Simulation summary

Formula & Symmetry & Method & Result & lab value \\
\hline
rhombohedral Y$_2$O$_3$ (11$\bar{2}$3) surface & R$\bar{3}$ & r²SCAN & surface formation energy 1.37 J m-2 & Y2O3 (cubic, Ia-3): mean surface energy 1.66 J/m² (surface enthalpy) \\
trigonal ordered RbNaSnSbBr$_{0.5}$Cl$_{0.5}$ & P$\bar{3}$m1 & HSE06+D3 & mean atomic volume 31.4 Å3/atom & - \\